Calculated properties

Formula & Symmetry & Theory & Atomic volume [Å^3/atom] \\
\hline
Ti2HfC & P63/mmc & r²SCAN+SOC & 15.3 \\